DFT results

[RPBE ΔSCF on r2SCAN+rVV10 geometries] clean (0001) surface of ruthenium, surface Ru atom (bonded to 9 Ru, and to C of the adsorbate; level with the adsorbate-free surface's top heavy atom) beside the adsorbed product of the step ZnEt2 → ZnEt* + Et*, coverage 0.99 per nm² (remark: its lab check passed, but had no case like this; the product may have lower forms): core-level Ru 3d5/2 binding energy (from the Fermi level, calibrated to one measured line) = 279.78 eV, core-level Ru 3d5/2 binding-energy shift (relative to the substrate's own line) = -0.21 eV